DFT results

Calculations on rhombohedral Pb3SnSe3Te (R3m) with r²SCAN yield a hole mass (harmonic mean over directions) of 0.126 m_e.

With r²SCAN, we obtain for trigonal BaHfV2O8 (P-3m1) (remark: doubtful) a hole mass (harmonic mean over directions) of 2.231 m_e.